First-principles data

1. BiCLa2Mg (P4/mmm, #123), neutral V_Mg defect, 40-atom cell, from the pure elements: PBEsol (remark: doubtful) defect formation enthalpy ΔHf 0.9 eV
2. Ge2Si7Sn5 (P1, #1), neutral Si_Sn defect (site 3 of 5), 42-atom cell, from the pure elements: HSE06 (remark: doubtful: it includes the strain energy of another functional's geometry) defect formation enthalpy ΔHf 0.0 eV
3. MgH6Cu3O6Cl2 (P-3m1), neutral Cl interstitial, 36-atom cell, from the pure elements: r2SCAN (remark: doubtful) defect formation enthalpy ΔHf 0.7 eV
4. NbVI6 (P-31m), neutral Nb-on-I antisite, 24-atom cell, from the pure elements: PET-OMat-S+D3(BJ) (machine-learned potential) defect formation enthalpy ΔHf 3.9 eV
5. Ir-Ni-Cu-Al compound IrNi3CuAl5 (P4mm, #99), neutral V_Ni defect (next to 8 Al), 40-atom cell, from the pure elements: r2SCAN+rVV10 defect formation enthalpy ΔHf 1.2 eV
6. Cd4MgSeTe4 (Cm, #8), neutral V_Cd defect (site 2 of 4), 30-atom cell, from the pure elements: PET-OMAD-S (machine-learned potential) defect formation enthalpy ΔHf 2.5 eV
7. ordered Sc0.875Al0.125N (P2/m, #10), neutral V_Sc defect (site 3 of 5), 32-atom cell, from the pure elements: r2SCAN defect formation enthalpy ΔHf 10.4 eV
8. FeSSe (P213, #198), neutral Se_S defect, 24-atom cell, from the pure elements: SevenNet-0 (machine-learned potential) defect formation enthalpy ΔHf 0.4 eV
9. Mg-Au-Zn compound Mg3Au2Zn2 (Cmmm, #65), neutral V_Au defect, 28-atom cell, from the pure elements: r2SCAN defect formation enthalpy ΔHf 1.6 eV
10. Sr2Pd4CuSi3 (P-4m2), neutral Cu-on-Si antisite (5-fold site), 30-atom cell, from the pure elements: PBEsol defect formation enthalpy ΔHf 1.4 eV
11. lead tin sulfide PbSn3S4 (Pm, #6), neutral Pb_i defect, 32-atom cell, from the pure elements: MS1 (remark: doubtful: it includes the strain energy of another functional's geometry) defect formation enthalpy ΔHf 3.0 eV
12. LiB6C (Amm2), neutral B vacancy (site 3 of 5), 64-atom cell, from the pure elements: PET-OMat-S+D3(BJ) (machine-learned potential) defect formation enthalpy ΔHf 4.5 eV
13. Mn-Co-Ga compound MnCo2Ga3 (P4/mmm, #123), neutral V_Co defect, 24-atom cell, from the pure elements: r2SCAN (remark: doubtful) defect formation enthalpy ΔHf 0.2 eV
14. zirconium iridium platinum silicide Zr2Ir3PtSi4 (P-4m2, #115), neutral Ir_Zr defect, 40-atom cell, from the pure elements: AM05 (remark: doubtful: it includes the strain energy of another functional's geometry) defect formation enthalpy ΔHf 4.0 eV
15. yttrium tungsten nitride YWN3 (Cmcm, #63), neutral W_i defect, 30-atom cell, from the pure elements: r2SCAN defect formation enthalpy ΔHf 4.8 eV
16. BaCa3Se4 (P63/mmc), neutral Se vacancy (next to 3 Ba and 3 Ca), 48-atom cell, from the pure elements: SevenNet-l3i5 (machine-learned potential) defect formation enthalpy ΔHf 3.3 eV